Computed values

Crystal; Symmetry; Functional; Remark; min. optical phonon freq. at Γ (imag. as negative) [1/cm]
tetragonal RbNaLiNiO₂; I4̄m2, no. 119; PET-OMat-S (machine-learned potential); -; -170.0
rhombohedral VCr₂GaO₆; R3, no. 146; CHGNet 0.3.0 (machine-learned potential); not the ground state; 147.0
Rh5Ag; Cmmm; DFT-PBEsol; -; 125.5
CaCoPd2Ga4; R-3m; SevenNet-0 (machine-learned potential); -; 38.59
tetragonal GdMnTiSn₂; I4̄m2, no. 119; MACE-MPA-0 (machine-learned potential); not the ground state; 71.70
PtAgCuAl; Pmmm; DFT (LDA); -; 95.12
orthorhombic V₃Fe₄Ga; Pmmm, no. 47; DFT-r2SCAN; doubtful; 87.75
monoclinic Mn₂Au₄Ag₃; C2/m, no. 12; PET-OMat-S (machine-learned potential); -; 50.68
trigonal CaInAlF₆; P312, no. 149; PET-MAD-S 1.6 (machine-learned potential); -; 35.58
tetragonal PdCu₂Ag; P4/mmm, no. 123; DFT-PBEsol; -; 114.6
monoclinic ScYSe₃; P2₁/m, no. 11; DFT-HSE06; -; 44.91
AlB6N7; R3; GFN1-xTB (tight binding); -; 160.4